{"compound": "beta′-TiCu4", "method": "mBEEF", "DOS near EF (about ±0.2 eV) [states/eV per atom]": 0.478}